First-principles data

1. Sr2CuO2Cl2 (space group I4/mmm), element: O, hole: whole: r²SCAN, with a whole hole first inflection of the O K edge with a whole hole 528.8 eV, first peak of the O K edge with a whole hole 529.3 eV, cross-section at the first peak of the O K edge with a whole hole 0.350 Mb, tallest peak of the O K edge with a whole hole 533.9 eV